Calculated properties

the Σ75 (7-51)[11-2] symmetric tilt grain boundary in CsCl-type NiAl was studied in DFT (r2SCAN) (remark: may depend on the cell's size), where its shortest Al–Al interatomic distance equals 2.58 Å, its shortest Al–Ni interatomic distance equals 2.28 Å and its shortest Ni–Ni interatomic distance equals 2.38 Å.
Within DFT (r2SCAN), the Σ27 (552)[1-10] symmetric tilt grain boundary in CsCl-type RhAl is found to have a shortest Al–Al interatomic distance of 2.65 Å, a shortest Al–Rh interatomic distance of 2.34 Å and a shortest Rh–Rh interatomic distance of 2.72 Å.
Within DFT (r2SCAN), the Σ17 (223)[1-10] symmetric tilt grain boundary in CsCl-type RuAl is found to have a shortest Al–Al interatomic distance of 2.71 Å, a shortest Al–Ru interatomic distance of 2.41 Å and a shortest Ru–Ru interatomic distance of 2.30 Å.
the Σ11 (77-1)/(-5-57)[1-10] asymmetric tilt grain boundary in fcc Al was studied in DFT (r2SCAN), where its shortest Al–Al interatomic distance equals 2.60 Å.
the Σ7 (321)[-111] symmetric tilt grain boundary in CsCl-type IrAl was studied in DFT (r2SCAN), where its shortest Al–Al interatomic distance equals 2.80 Å, its shortest Al–Ir interatomic distance equals 2.43 Å and its shortest Ir–Ir interatomic distance equals 2.82 Å.
Within rev-vdW-DF2, AlB2 (P6/mmm) is found to have a minimum Al-Al distance of 3.004 Å, a minimum Al-B distance of 2.389 Å and a minimum B-B distance of 1.735 Å.
Within DFT (r2SCAN), the (10-14) twin boundary in corundum Al2O3 is found to have a minimum Al-Al distance of 2.65 Å, a minimum Al-O distance of 1.82 Å and a minimum O-O distance of 2.29 Å.
the Σ5 (210)[001] symmetric tilt grain boundary in θ-CuAl2 was studied in DFT (r2SCAN) (remark: may include another fault beside the boundary), where its shortest Al–Al interatomic distance equals 2.61 Å, its shortest Al–Cu interatomic distance equals 2.37 Å and its shortest Cu–Cu interatomic distance equals 2.34 Å.
Within rev-vdW-DF2, RuAl6 (#63) (remark: has imaginary modes) is found to have a minimum Al-Al distance of 2.582 Å and a minimum Al-Ru distance of 2.515 Å.
VAl10 (#227) was studied in rev-vdW-DF2, where its minimum Al-Al distance equals 2.652 Å and its minimum Al-V distance equals 2.561 Å.
σ-Nb2Al was studied in rev-vdW-DF2, where its minimum Al-Al distance equals 2.684 Å, its minimum Al-Nb distance equals 2.787 Å and its minimum Nb-Nb distance equals 2.552 Å.
Within rev-vdW-DF2, Rh4Al13 (#12) is found to have a minimum Al-Al distance of 2.570 Å, a minimum Al-Rh distance of 2.370 Å and a minimum Rh-Rh distance of 3.015 Å.